Computed values

Ca2Ag4Sn3Ge [Amm2] by MS-PBEl (remark: doubtful: it includes the strain energy of another functional's geometry) => E_mix (ref. CaAg₂Ge₂ and CaAg₂Sn₂, both I4/mmm) 2.658 meV per atom